Relaxed structures from a DFT study of Co on C's site at the 30° Shockley partial in C (Fd-3m)

They can include metastable forms and reference structures, such as a clean host or a free molecule. Learned potentials proposed many of the starting structures, and made any amorphous part.

The defect in the dipole's cell (C575Co, net moment 1 μB), relaxed in r2SCAN:
576
Lattice="13.4648 -12.3769 0.6472 12.7765 12.3769 -0.4994 0 0 10.0687" pbc="T T T"
C 7.856 5.921 -0.175
C 10.811 3.853 -0.056
C 16.62 4.38 -0.072
C 12.255 5.909 -0.053
C 16.609 5.913 -0.085
C 9.327 6.432 -0.109
C 18.052 6.437 -0.131
C 9.34 7.985 -0.091
C 9.4 1.784 -0.023
C 13.77 1.799 0.013
C 10.846 2.31 -0.016
C 15.204 2.319 -0.01
C 15.178 3.859 -0.042
C 12.265 4.368 -0.043
C 13.709 6.421 -0.048
C 13.718 7.961 -0.034
C 10.816 8.488 -0.041
C 15.169 8.47 -0.043
C 10.856 10.031 0.008
C 15.193 10.01 -0.007
C 12.329 10.545 0.033
C 8.115 -0.292 0.133
C 12.395 -0.262 0.086
C 9.507 0.238 0.076
C 13.827 0.255 0.067
C 8.141 -1.853 0.205
C 18.382 -4.359 0.308
C 6.735 -3.941 0.31
C 6.734 -2.454 0.302
C 5.278 -4.426 0.373
C 19.856 -3.828 0.378
C 19.859 -2.254 0.359
C 3.851 -1.859 0.468
C 21.386 -1.777 0.597
C 3.885 -0.281 0.56
C 2.505 0.251 0.623
C 2.631 1.816 0.742
C 25.878 -0.264 0.765
C 21.539 -0.231 0.834
C 24.457 0.265 0.799
C 20.367 1.801 0.751
C 4.131 2.317 0.804
C 21.72 2.373 0.902
C 4.162 3.864 0.864
C 21.689 3.905 0.984
C 5.644 4.36 0.978
C 7.12 6.448 1.046
C 20.243 0.451 1.108
C 8.606 3.844 1.139
C 18.79 4.41 1.11
C 18.78 5.934 1.101
C 6.025 -0.436 1.201
C 7.182 1.746 1.155
C 15.939 1.806 1.248
C 8.637 2.296 1.188
C 17.377 2.332 1.212
C 13.001 3.854 1.226
C 17.354 3.872 1.177
C 10.069 4.366 1.18
C 14.448 4.369 1.216
C 10.061 5.915 1.169
C 14.437 5.907 1.206
C 11.525 6.425 1.2
C 15.884 6.421 1.186
C 11.537 7.969 1.218
C 15.888 7.954 1.195
C 13 8.479 1.235
C 14.574 -0.26 1.335
C 18.919 -0.203 1.288
C 11.656 0.251 1.334
C 16.004 0.26 1.307
C 11.591 1.795 1.268
C 13.033 2.312 1.26
C 13.035 10.022 1.277
C 14.492 10.537 1.279
C 11.753 -10.544 1.378
C 13.209 -10.029 1.385
C 13.241 -8.485 1.427
C 14.704 -7.974 1.446
C 11.788 -4.376 1.45
C 13.234 -3.861 1.441
C 13.199 -2.32 1.408
C 10.287 -1.816 1.417
C 14.641 -1.803 1.4
C 10.226 -0.272 1.361
C 7.346 0.203 1.351
C 10.354 -7.962 1.46
C 10.356 -6.428 1.475
C 14.714 -6.43 1.464
C 11.802 -5.914 1.458
C 16.178 -5.918 1.496
C 16.169 -4.37 1.486
C 8.886 -3.882 1.494
C 17.633 -3.846 1.526
C 8.861 -2.345 1.463
C 17.602 -2.297 1.478
C 6.008 -1.909 1.549
C 19.066 -1.742 1.507
C 19.118 -6.45 1.62
C 7.457 -5.937 1.556
C 7.451 -4.417 1.554
C 20.594 -4.361 1.688
C 4.556 -3.916 1.657
C 4.572 -2.393 1.671
C 22.077 -3.866 1.801
C 4.737 0.214 1.794
C 22.108 -2.32 1.86
C 23.608 -1.819 1.923
C 1.784 -0.271 1.863
C 0.366 0.258 1.899
C 23.722 -0.255 2.044
C 22.321 0.278 2.1
C 4.865 1.766 2.059
C 22.364 1.837 2.179
C 6.385 2.248 2.303
Co 19.708 2.174 2.347
C 6.385 3.825 2.286
C 19.508 3.974 2.347
C 20.964 4.416 2.284
C 7.856 5.921 2.342
C 7.858 4.356 2.357
C 16.624 4.376 2.443
C 16.612 5.911 2.431
C 9.326 6.433 2.409
C 18.057 6.43 2.388
C 9.338 7.987 2.428
C 18.123 0.26 2.544
C 9.392 1.782 2.497
C 13.775 1.798 2.53
C 17.992 1.773 2.493
C 10.843 2.308 2.502
C 15.21 2.317 2.509
C 10.81 3.852 2.461
C 15.181 3.857 2.475
C 12.265 4.367 2.474
C 12.255 5.909 2.464
C 13.71 6.421 2.468
C 13.72 7.962 2.482
C 10.814 8.489 2.477
C 15.174 8.473 2.473
C 10.852 10.032 2.527
C 15.205 10.015 2.507
C 13.915 -10.551 2.629
C 12.403 -0.262 2.602
C 16.724 -0.271 2.591
C 9.467 0.24 2.607
C 13.835 0.255 2.583
C 12.325 10.546 2.552
C 11.037 -10.02 2.667
C 15.388 -10.036 2.654
C 11.064 -8.48 2.704
C 15.425 -8.492 2.705
C 12.519 -7.969 2.696
C 12.527 -6.429 2.712
C 9.631 -5.918 2.748
C 13.982 -5.917 2.717
C 9.619 -4.387 2.74
C 13.969 -4.376 2.709
C 11.057 -3.865 2.709
C 15.422 -3.862 2.722
C 11.025 -2.326 2.677
C 15.384 -2.323 2.684
C 8.118 -1.836 2.727
C 12.46 -1.806 2.655
C 16.828 -1.801 2.691
C 8.024 -0.301 2.661
C 16.9 -7.988 2.755
C 8.192 -6.437 2.789
C 16.912 -6.435 2.774
C 18.383 -5.923 2.841
C 18.381 -4.359 2.826
C 6.716 -3.9 2.832
C 6.701 -2.355 2.823
C 5.277 -4.421 2.891
C 19.855 -3.827 2.896
C 19.857 -2.254 2.88
C 3.885 -1.859 2.982
C 21.383 -1.773 3.11
C 3.99 -0.301 3.064
C 2.552 0.246 3.122
C 25.868 -0.263 3.288
C 21.542 -0.222 3.322
C 24.447 0.266 3.325
C 2.642 1.811 3.252
C 4.136 2.31 3.316
C 4.165 3.861 3.377
C 20.237 0.455 3.532
C 21.687 2.39 3.532
C 21.681 3.911 3.527
C 5.645 4.359 3.493
C 18.789 4.405 3.633
C 18.78 5.931 3.632
C 7.12 6.449 3.563
C 7.16 1.738 3.682
C 8.63 2.29 3.707
C 17.359 2.327 3.743
C 8.602 3.841 3.657
C 13.001 3.854 3.742
C 17.351 3.87 3.693
C 10.067 4.364 3.696
C 14.447 4.369 3.732
C 10.06 5.913 3.685
C 14.436 5.906 3.722
C 11.525 6.424 3.716
C 15.883 6.42 3.702
C 11.538 7.969 3.734
C 15.887 7.951 3.712
C 18.934 -0.216 3.833
C 11.659 0.251 3.843
C 15.998 0.258 3.838
C 11.592 1.795 3.783
C 15.93 1.804 3.786
C 13.033 2.312 3.776
C 13.001 8.479 3.75
C 13.037 10.022 3.791
C 14.496 10.537 3.791
C 11.746 -10.544 3.902
C 13.206 -10.028 3.902
C 13.239 -8.485 3.945
C 13.197 -2.32 3.926
C 10.289 -1.816 3.929
C 14.638 -1.804 3.92
C 10.233 -0.271 3.868
C 14.57 -0.261 3.86
C 7.27 0.201 3.935
C 20.347 1.791 3.904
C 10.351 -7.961 3.986
C 14.702 -7.974 3.963
C 10.355 -6.428 3.996
C 14.713 -6.43 3.982
C 11.801 -5.914 3.976
C 16.177 -5.918 4.014
C 11.788 -4.376 3.968
C 16.168 -4.371 4.004
C 8.887 -3.883 4.005
C 13.233 -3.861 3.959
C 17.632 -3.848 4.045
C 8.862 -2.346 3.975
C 17.6 -2.3 3.999
C 19.069 -1.748 4.034
C 19.118 -6.45 4.137
C 7.457 -5.94 4.066
C 7.451 -4.419 4.061
C 20.593 -4.359 4.207
C 4.552 -3.919 4.178
C 4.562 -2.4 4.207
C 5.983 -1.906 4.159
C 22.074 -3.862 4.32
C 22.103 -2.309 4.38
C 23.603 -1.816 4.443
C 1.796 -0.272 4.368
C 4.659 0.22 4.376
C 0.376 0.258 4.404
C 5.97 -0.433 4.523
C 23.704 -0.255 4.575
C 22.283 0.291 4.639
C 4.845 1.775 4.587
C 22.398 1.85 4.736
C 6.378 2.26 4.824
C 6.382 3.828 4.804
C 20.958 4.418 4.811
C 19.513 3.907 4.882
C 7.857 4.357 4.874
C 7.856 5.921 4.858
C 16.609 5.913 4.948
C 9.327 6.433 4.924
C 18.052 6.435 4.905
C 9.34 7.985 4.943
C 9.4 1.783 5.011
C 18.101 1.829 5.002
C 10.846 2.31 5.018
C 15.199 2.318 5.031
C 19.516 2.378 4.967
C 10.811 3.853 4.978
C 15.177 3.859 4.992
C 12.265 4.368 4.99
C 16.618 4.38 4.958
C 12.255 5.909 4.981
C 13.709 6.421 4.985
C 13.718 7.961 4.999
C 10.817 8.487 4.992
C 15.169 8.47 4.99
C 10.857 10.03 5.042
C 15.193 10.01 5.026
C 13.92 -10.551 5.142
C 12.395 -0.263 5.12
C 16.75 -0.248 5.11
C 9.507 0.237 5.11
C 13.826 0.254 5.102
C 18.178 0.288 5.07
C 13.767 1.799 5.05
C 12.332 10.545 5.066
C 11.057 -10.018 5.197
C 15.392 -10.037 5.168
C 11.072 -8.477 5.225
C 15.427 -8.493 5.219
C 12.523 -7.967 5.215
C 12.529 -6.427 5.23
C 13.983 -5.915 5.235
C 13.971 -4.373 5.227
C 11.054 -3.865 5.226
C 15.425 -3.858 5.24
C 11.021 -2.325 5.195
C 15.388 -2.316 5.202
C 8.141 -1.854 5.239
C 12.456 -1.806 5.173
C 16.837 -1.79 5.21
C 8.115 -0.292 5.167
C 16.901 -7.989 5.27
C 8.181 -6.435 5.311
C 16.912 -6.437 5.291
C 9.627 -5.919 5.267
C 9.614 -4.386 5.258
C 18.38 -4.361 5.344
C 6.735 -3.942 5.344
C 6.734 -2.455 5.335
C 18.383 -5.924 5.359
C 5.278 -4.427 5.407
C 19.854 -3.828 5.416
C 19.85 -2.254 5.401
C 3.851 -1.859 5.501
C 21.375 -1.767 5.64
C 3.886 -0.281 5.593
C 2.506 0.251 5.656
C 25.885 -0.265 5.797
C 24.471 0.265 5.834
C 2.633 1.816 5.774
C 4.132 2.317 5.838
C 21.512 -0.212 5.907
C 4.163 3.864 5.898
C 21.678 2.394 6.039
C 21.687 3.916 6.043
C 5.644 4.36 6.012
C 18.781 4.426 6.148
C 18.777 5.94 6.142
C 7.121 6.447 6.08
C 6.026 -0.436 6.235
C 7.182 1.746 6.189
C 20.224 1.923 6.197
C 8.637 2.296 6.221
C 17.362 2.342 6.249
C 8.606 3.844 6.173
C 17.345 3.881 6.209
C 10.069 4.366 6.213
C 10.061 5.914 6.202
C 14.435 5.908 6.24
C 11.525 6.425 6.234
C 15.883 6.422 6.219
C 15.888 7.955 6.228
C 15.996 0.265 6.349
C 11.589 1.795 6.302
C 15.937 1.811 6.291
C 13.03 2.313 6.295
C 12.999 3.854 6.26
C 14.446 4.371 6.25
C 11.538 7.968 6.251
C 13.001 8.479 6.268
C 13.037 10.021 6.31
C 14.494 10.536 6.312
C 11.767 -10.542 6.42
C 13.218 -10.028 6.42
C 13.198 -2.319 6.443
C 14.639 -1.801 6.436
C 10.225 -0.272 6.395
C 14.57 -0.258 6.372
C 18.885 -0.207 6.361
C 7.346 0.203 6.385
C 11.655 0.251 6.369
C 13.245 -8.484 6.462
C 10.356 -7.957 6.503
C 14.706 -7.974 6.479
C 10.356 -6.425 6.512
C 14.715 -6.429 6.499
C 11.803 -5.912 6.493
C 16.178 -5.918 6.531
C 11.789 -4.375 6.485
C 16.168 -4.371 6.522
C 8.886 -3.881 6.529
C 13.234 -3.859 6.475
C 8.86 -2.344 6.498
C 17.597 -2.301 6.517
C 10.287 -1.815 6.452
C 20.211 0.439 6.505
C 7.455 -5.932 6.593
C 7.45 -4.414 6.589
C 17.631 -3.848 6.562
C 6.008 -1.909 6.583
C 19.054 -1.75 6.551
C 19.119 -6.45 6.655
C 20.596 -4.363 6.722
C 4.555 -3.914 6.69
C 4.571 -2.392 6.705
C 22.079 -3.867 6.834
C 4.738 0.214 6.827
C 22.112 -2.32 6.893
C 1.788 -0.272 6.896
C 0.374 0.258 6.932
C 23.616 -1.82 6.954
C 23.747 -0.255 7.071
C 22.363 0.278 7.134
C 4.866 1.766 7.093
C 22.403 1.859 7.226
C 6.385 2.248 7.338
C 6.385 3.825 7.321
C 20.961 4.431 7.322
C 19.502 2.465 7.396
C 19.5 3.95 7.387
C 7.858 4.356 7.392
C 7.856 5.92 7.376
C 9.327 6.432 7.442
C 18.053 6.44 7.422
C 9.391 1.782 7.531
C 18.09 1.853 7.501
C 10.842 2.308 7.537
C 15.205 2.321 7.544
C 10.809 3.852 7.496
C 15.177 3.861 7.509
C 12.264 4.368 7.508
C 16.617 4.385 7.477
C 12.255 5.91 7.498
C 16.608 5.917 7.466
C 13.71 6.422 7.503
C 9.341 7.984 7.461
C 13.72 7.963 7.517
C 10.817 8.487 7.51
C 15.174 8.473 7.507
C 15.206 10.015 7.542
C 12.401 -0.261 7.637
C 16.723 -0.242 7.629
C 9.467 0.24 7.641
C 13.831 0.256 7.618
C 18.118 0.289 7.574
C 13.771 1.8 7.565
C 10.857 10.03 7.56
C 12.329 10.544 7.585
C 13.926 -10.55 7.662
C 11.063 -10.013 7.701
C 15.393 -10.035 7.687
C 11.078 -8.473 7.738
C 15.428 -8.491 7.739
C 12.527 -7.964 7.73
C 12.531 -6.425 7.747
C 13.971 -4.372 7.744
C 11.057 -3.864 7.743
C 11.024 -2.325 7.712
C 15.387 -2.315 7.719
C 12.459 -1.805 7.69
C 16.833 -1.788 7.727
C 8.023 -0.3 7.695
C 16.902 -7.987 7.789
C 8.184 -6.432 7.826
C 16.913 -6.435 7.809
C 9.63 -5.915 7.784
C 13.985 -5.913 7.752
C 9.618 -4.385 7.775
C 15.425 -3.857 7.757
C 8.118 -1.835 7.761
C 18.383 -5.923 7.876
C 5.274 -4.415 7.925
C 18.382 -4.36 7.86
C 6.715 -3.896 7.866
C 19.858 -3.831 7.93
C 6.701 -2.352 7.857
C 19.861 -2.262 7.911
C 3.885 -1.858 8.016
C 21.4 -1.777 8.143
C 3.99 -0.301 8.099
C 2.553 0.246 8.157
C 20.271 0.437 8.21
C 25.878 -0.265 8.32
C 2.644 1.811 8.287
C 21.592 -0.22 8.351
C 24.466 0.265 8.353
C 4.136 2.31 8.351
C 4.166 3.861 8.412
C 20.256 1.921 8.532
C 21.693 2.401 8.506
C 21.694 3.921 8.545
C 5.646 4.358 8.528
C 7.121 6.447 8.597
C 7.16 1.739 8.716
C 8.63 2.29 8.741
C 8.602 3.841 8.692
C 17.346 3.883 8.728
C 10.067 4.364 8.731
C 18.782 4.429 8.665
C 10.06 5.913 8.72
C 18.778 5.942 8.661
C 15.882 6.421 8.738
C 15.886 7.953 8.748
C 18.963 -0.202 8.799
C 11.591 1.796 8.817
C 15.939 1.812 8.807
C 13.032 2.313 8.81
C 17.364 2.344 8.761
C 13 3.854 8.777
C 14.446 4.37 8.768
C 14.435 5.908 8.757
C 11.525 6.424 8.751
C 11.538 7.968 8.769
C 13.002 8.479 8.786
C 13.038 10.022 8.826
C 14.496 10.537 8.827
C 11.772 -10.541 8.928
C 13.22 -10.027 8.933
C 10.232 -0.27 8.903
C 14.569 -0.257 8.893
C 11.658 0.251 8.878
C 15.994 0.266 8.868
C 13.246 -8.483 8.978
C 10.36 -7.953 9.014
C 14.706 -7.972 8.997
C 10.358 -6.423 9.028
C 14.716 -6.428 9.016
C 11.804 -5.911 9.01
C 16.179 -5.916 9.048
C 11.789 -4.374 9.002
C 16.17 -4.368 9.038
C 8.887 -3.881 9.04
C 13.234 -3.859 8.993
C 8.862 -2.344 9.009
C 13.198 -2.318 8.961
C 17.606 -2.293 9.029
C 10.288 -1.815 8.963
C 14.639 -1.8 8.954
C 7.269 0.202 8.97
C 7.456 -5.932 9.1
C 7.45 -4.414 9.095
C 17.636 -3.844 9.078
C 19.079 -1.74 9.053
C 19.119 -6.451 9.171
C 20.596 -4.362 9.24
C 4.551 -3.917 9.213
C 4.561 -2.399 9.242
C 5.982 -1.905 9.194
C 22.078 -3.866 9.353
C 22.112 -2.317 9.411
C 1.796 -0.272 9.404
C 4.659 0.22 9.412
C 0.377 0.258 9.44
C 23.609 -1.819 9.474
C 5.97 -0.433 9.559
C 23.714 -0.256 9.594
C 22.299 0.288 9.642
C 4.844 1.775 9.622
C 22.419 1.851 9.703
C 19.524 2.389 9.823
C 6.382 3.828 9.839
C 20.963 4.421 9.83
C 6.378 2.26 9.858
C 19.517 3.912 9.882
C 7.857 4.357 9.909
C 18.115 1.835 10
C 16.758 -0.243 10.127
C 18.193 0.297 10.066
C 13.922 -10.551 10.177
C 11.069 -10.02 10.2
C 15.392 -10.037 10.204
C 12.526 -7.966 10.247
C 11.022 -2.325 10.229
C 15.391 -2.313 10.234
C 12.457 -1.806 10.207
C 16.842 -1.785 10.239
C 11.078 -8.477 10.25
C 15.427 -8.493 10.255
C 16.901 -7.989 10.305
C 8.183 -6.433 10.34
C 12.531 -6.426 10.263
C 16.913 -6.436 10.325
C 9.628 -5.917 10.3
C 13.985 -5.914 10.269
C 9.615 -4.385 10.292
C 13.972 -4.372 10.261
C 11.055 -3.864 10.261
C 15.427 -3.856 10.273
C 18.383 -5.923 10.392
